First-principles data

r²SCAN+rVV10 gives Th2Sb2TeSe (#99) a crystal density of 8.93 g cm⁻³, an energy above the convex hull of competing phases of 56 meV per atom, an atomization energy per atom of 5.24 eV/atom and a D(EF) of 0.40 per eV per atom. r²SCAN+rVV10 predicts that SnGd2S4 (#122) has a crystal density of 6.14 g cm⁻³, an energy above the convex hull of competing phases of 74 meV per atom and an atomization energy per atom of 5.26 eV/atom.